First-principles data

orthorhombic SrPdIn₂Ga₂ (Cmc2₁)
functional: BLYP
remark: doubtful: it includes the strain energy of another functional's geometry
mixing enthalpy with respect to Cmcm SrPdIn₄ and Cmcm SrPdGa₄: 23.98 meV per atom